First-principles data

| Crystal | Symmetry | Method | Result |
|---|---|---|---|
| SnMgAg₂Te₄ | I4̄ | r2SCAN+rVV10 | density 5.46 g/cm³; energy above competing phases 35 meV/atom; cohesive energy 3.05 eV/atom |
| MgCa₃Te₄ | Cmmm | r²SCAN | volume 31 Å³/atom |